First-principles data

a Si dangling bond (backed by three Si) near the interface of HfSiO4 on Si(001), 0.5 Å into the Si from interface 2, the lower (001) face of Si against HfSiO4, total charge 0, reaction: Si-Cl + H2O → Si-OH + HCl by RPBE + transition-state theory with a kT/h prefactor (remark: one path at one site in one model; more than one step, with one saddle converged; not checked against measurements) → log10 of the ZPE-corrected forward rate constant in s⁻¹ at 125 °C -1.7, log10 of the ZPE-corrected forward rate constant in s⁻¹ at 400 °C 4.5
a regular As-As bond near the interface of Al2O3 on As-terminated In0.5Ga0.5As(001), 1.2 Å into the In0.5Ga0.5As from interface 2, the lower As-terminated (001) face of In0.5Ga0.5As against Al2O3, total charge 0, reaction: among the atoms of As-As + HF, a step that breaks As-H, As-As and Al-F and forms As-As, As-H, Al-O, Al-F, O-Al and Al-F by r2SCAN + transition-state theory with a kT/h prefactor (remark: one path at one site in one model; a more direct path may be much lower; not checked against measurements) → log10 of the ZPE-corrected forward rate constant in s⁻¹ at 125 °C -3.2, log10 of the ZPE-corrected forward rate constant in s⁻¹ at 400 °C 3.6, log10(k_rev/s⁻¹) with zero-point energy correction at 125 °C -15.1, log10(k_rev/s⁻¹) with zero-point energy correction at 400 °C -3.4
Si dangling bond back-bonded to two Si and one O near the Al₂O₃/Si(001) interface, 0.6 Å into the Si from interface 1, the upper (001) face of Si against Al2O3, total charge 0, reaction: Si-H → bare Si + H on a nearby anion by RPBE + transition-state theory with a kT/h prefactor (remark: one path at one site in one model; the same calculation in HSE06 missed its lab check) → log10 of the ZPE-corrected forward rate constant in s⁻¹ at 125 °C -8.6, log10 of the ZPE-corrected forward rate constant in s⁻¹ at 400 °C 0.4
dangling bond on an N atom bonded to two Si atoms close to the interface of nitrided SiO₂ with Si(110), 0.3 Å into the amorphous SiO2 from interface 2, total charge 0, reaction: N-H → bare N + H on a nearby anion by HSE06 + transition-state theory with a kT/h prefactor (remark: one path at one site in one model; not checked against measurements) → log10 of the ZPE-corrected forward rate constant in s⁻¹ at 125 °C -15.3, log10 of the ZPE-corrected forward rate constant in s⁻¹ at 400 °C -3.5
dangling bond on Si bonded to two C and one O, near the interface between SiO₂ and the underlying 3C-SiC(001), 0.8 Å into the 3C-SiC from interface 1, total charge 0, reaction: Si• + H2O → Si-OH + H by HSE06 + transition-state theory with a kT/h prefactor (remark: one path at one site in one model; the bonds that change differ from those named; a higher saddle may be missing; not checked against measurements) → log10 of the ZPE-corrected forward rate constant in s⁻¹ at 125 °C -15.1, log10 of the ZPE-corrected forward rate constant in s⁻¹ at 400 °C -3.4
near-interface Si dangling bond with one Si–Si and two Si–O back bonds in a stack of SiO₂ on Si₀.₇₅Ge₀.₂₅(110) coherently strained to Si, 1.4 Å into the amorphous SiO2 from interface 1, total charge 0, reaction: Si-H + NH3 → Si-NH2 + H2 by r2SCAN + transition-state theory with a kT/h prefactor (remark: one path at one site in one model; an end point may not be fully relaxed; more than one step, with one saddle converged; not checked against measurements) → log10 of the ZPE-corrected forward rate constant in s⁻¹ at 125 °C 3.6, log10 of the ZPE-corrected forward rate constant in s⁻¹ at 400 °C 7.7, log10(k_rev/s⁻¹) with zero-point energy correction at 125 °C 1.3, log10(k_rev/s⁻¹) with zero-point energy correction at 400 °C 6.3
regular Si-O bond in the near-interface region of SiO₂ on the (001) surface of Si₀.₅Ge₀.₅ strained to Si, 0.6 Å into the Si0.5Ge0.5 from interface 1, total charge 0, reaction: Si-O + HF → Si-F + H-O by HSE06 + transition-state theory with a kT/h prefactor (remark: one path at one site in one model; not checked against measurements) → log10 of the ZPE-corrected forward rate constant in s⁻¹ at 125 °C 0.8, log10 of the ZPE-corrected forward rate constant in s⁻¹ at 400 °C 6.0, log10(k_rev/s⁻¹) with zero-point energy correction at 125 °C 7.7, log10(k_rev/s⁻¹) with zero-point energy correction at 400 °C 10.1
an O vacancy near the interface of amorphous HfO2 on amorphous SiO2 (model 2), 5.3 Å into the amorphous SiO2 from interface 1, total charge 0, reaction: Si-Si + HF → Si-F + H-Si by HISS + transition-state theory with a kT/h prefactor (remark: one path at one site in one model; not checked against measurements) → log10 of the ZPE-corrected forward rate constant in s⁻¹ at 125 °C -3.4, log10 of the ZPE-corrected forward rate constant in s⁻¹ at 400 °C 3.5, log10(k_rev/s⁻¹) with zero-point energy correction at 125 °C -31.5, log10(k_rev/s⁻¹) with zero-point energy correction at 400 °C -13.1
Ge DB (Ge_2Si back-bonded) near SiO₂/relaxed Si₀.₂₅Ge₀.₇₅(001), 0.5 Å into the Si0.25Ge0.75 from interface 2, total charge 0, reaction: Ge-H → H in one of that atom's back bonds by HISS + transition-state theory with a kT/h prefactor (remark: one path at one site in one model; the same calculation in HSE06 missed its lab check) → log10 of the ZPE-corrected forward rate constant in s⁻¹ at 125 °C -7.0, log10 of the ZPE-corrected forward rate constant in s⁻¹ at 400 °C 1.4
an N dangling bond (backed by three Ga) near the interface of Al2O3 on GaN(0001), 1.0 Å into the GaN from interface 2, the N face, (000-1), of GaN against Al2O3, total charge 0, reaction: N-H → bare N + H on a nearby anion by RPBE + transition-state theory with a kT/h prefactor (remark: one path at one site in one model; not checked against measurements) → log10 of the ZPE-corrected forward rate constant in s⁻¹ at 125 °C -5.6, log10 of the ZPE-corrected forward rate constant in s⁻¹ at 400 °C 2.2
O vacancy close to the interface of a HfO₂/SiO₂ gate stack on Si₀.₇₅Ge₀.₂₅(001) biaxially strained to match Si, 2.6 Å into the amorphous SiO2 from interface 1, the upper (001) face of Si0.75Ge0.25 against SiO2, total charge 0, reaction: among the atoms of Si-Si + HF, a step that breaks F-H and forms Hf-O, O-Hf, Si-H and Si-F by HSE06 + transition-state theory with a kT/h prefactor (remark: one path at one site in one model; a more direct path may be much lower; the reactants have a lower arrangement; not checked against measurements) → log10 of the ZPE-corrected forward rate constant in s⁻¹ at 125 °C 5.0, log10 of the ZPE-corrected forward rate constant in s⁻¹ at 400 °C 8.4
an O vacancy near the interface of amorphous HfO2 on monolayer WSe2, 1.5 Å into the amorphous HfO2 from interface 2, total charge +1, reaction: H in the O vacancy → the vacancy + H on a nearby anion by r2SCAN+rVV10 + transition-state theory with a kT/h prefactor (remark: one path at one site in one model; may include a change elsewhere in the stack; not checked against measurements) → log10 of the ZPE-corrected forward rate constant in s⁻¹ at 125 °C -14.8, log10 of the ZPE-corrected forward rate constant in s⁻¹ at 400 °C -3.2, log10(k_rev/s⁻¹) with zero-point energy correction at 125 °C 9.0, log10(k_rev/s⁻¹) with zero-point energy correction at 400 °C 10.8